{"formula": "Ba2NiP", "sg": "R3m", "xc": "mBEEF", "remark": "doubtful: it includes the strain energy of another functional's geometry", "formation energy [eV per atom]": -0.66}
{"formula": "Cu1 In3 La3 Rh2(10-10) surface", "sg": "P-62m", "case": "19.5 Å thick", "xc": "HSE06", "calculated band gap [eV]": 0.00}
{"formula": "Sn3GeSi10", "sg": "Cm", "case": "P substituting for Si (site 9 of 10), 1 in 50", "xc": "HSE06", "substitution energy [eV]": 0.60}
{"formula": "Ga1 Hf5 Zn2", "sg": "I4/mmm", "xc": "OFR2", "calculated band gap [eV]": 0.00}